Task: estimate the r2SCAN meta-GGA result for Si$_3$N$_4$ (silicon nitride) (P6$_3$/m, hexagonal) (β-Si3N4-type structure, in uniaxial strain normal to (0001), lateral lattice held).
Answer: longitudinal modulus (at small strain) 573 GPa

Q: What does HSE06 ΔSCF on r2SCAN+rVV10 geometries give for an S atom (bonded to 2 H, and to Al of the surface; donating an H bond to F) of intact adsorbed H2S on a-Al$_2$O$_3$ (7.2 F/nm²) (coverage 0.90 per nm²) (remark: its lab check passed, but had no case like this; one small patch, and a learned potential made the glass; the surface is metastable, as it has a lower form; a bond of the surface opens)?
A: The core-level S 2p3/2 binding energy (from the vacuum level of the adsorbate-free surface, calibrated to one measured line) is 171.19 eV.

Task: estimate the PBE0-D3(BJ)//ωB97X-D3(BJ) result for the gas-phase dissociation InMe2(CF3) → InMe(CF3) + CH3 (remark: not checked against measurements).
Answer: bond dissociation energy at 0 K 2.61 eV

Q: What does r2SCAN-D4//ωB97X-D3(BJ) give for the AlH⁻ + H$_2$O⁺ ion-pair channel of gas-phase AlH(OH$_2$) under electron impact (remark: not checked against measurements; a structure keeps a stray imaginary mode)?
A: The thermochemical threshold energy at 0 K is 12.37 eV.

Q: What does r2SCAN+rVV10 give for Cl adsorbed on clean Pt(110), coverage 1.1 nm⁻² (0.87 nm² cell) (remark: its electronic state is in doubt; r2SCAN+rVV10's magnetism here may be an artefact)?
A: The number of broken back bonds in the cell is 0.0.

Q: What does HSE06-D3(BJ)//r2SCAN+rVV10 give for bis(ethylcyclopentadienyl)ruthenium adsorbed on a full inhibitor layer of butylphosphonic acid (bound by BuPO3H2 + OH* → PC4H10O3* + H2O; 3.4 per nm²) on OH-terminated amorphous SiO$_2$ (4.1 OH nm⁻²) (1.45 nm² cell) (remark: not checked against measurements; one patch of a glass that a learned potential made; the slab has a lower form)?
A: The molecular adsorption energy (negative if bound) is -0.86 eV.

Task: estimate the HISS result for fluorine interstitial close to the amorphous HfO$_2$/amorphous InGa$_3$Zn$_2$O$_8$ interface (0.1 Å into the amorphous HfO2 from interface 1, bonded to 1 Hf + 1 Zn at charge +1, bonded to 2 Hf + 1 Zn at charge -1) (remark: one site in one model; the same calculation in HSE06 missed its lab check).
Answer: transition level above valence band of amorphous InGa3Zn2O8 (+1/0) 1.92 eV and transition level above valence band of amorphous InGa3Zn2O8 (0/-1) 1.84 eV

Task: estimate the PBEsol ΔSCF on r2SCAN+rVV10 geometries result for a surface Ir atom (bonded to 9 Ir, and to N of the adsorbate; 1.1 Å below the adsorbate-free surface's top heavy atom) beside intact adsorbed pyridine on p(2×2)-O/Ir(111) (0.25 ML, fcc hollow) (coverage 0.98 per nm²) (remark: its lab check passed, but had no case like this; at best metastable, as a reacted form is lower).
Answer: core-level Ir 4f7/2 binding energy (from the Fermi level, calibrated to one measured line) 60.53 eV and core-level Ir 4f7/2 binding-energy shift (relative to the substrate's own line) -0.28 eV